DFT results

formula; space group; system; method; remark; result
trigonal Pb3Cl4Br2; P-3m1; -; rev-vdW-DF2; -; electron effective mass m* 0.43 m_0
monoclinic Ni5Pd2Fe2; C2/m; (010) in-plane biaxial strain of -1.5%; DFT (r2SCAN); -; magnetic moment per atom 1.2 Bohr magnetons per atom
tetragonal Al2Sr3O6; I4/mmm; +2.4% (100) biaxial strain, out-of-plane dimension fixed; LAK; -; electron effective mass m* 0.58 m_0
Li3O2; R-3m; -; DFT (LDA); doubtful: it includes the strain energy of another functional's geometry; ΔHf -1.3 eV atom⁻¹